First-principles data

HSE06 hybrid DFT run on monoclinic Mg2Cd4TeSSe4 [C2/m], (001) plane strained biaxially by -1.5% finished: volume per atom = 22.2 A^3/atom